{"compound": "VO2Cl", "space_group": "Pnma", "system": "gap: HSE06, wavelength: 589, thickness: 500", "method": "an independent-particle absorption spectrum (r2SCAN+rVV10, shifted to HSE06's gap)", "calculated offset of the absorption edge above E_g [eV]": 0.10, "refractive index n (λ = 589 nm)": 2.31, "birefringence value (Δn) at λ = 589 nm": 0.251}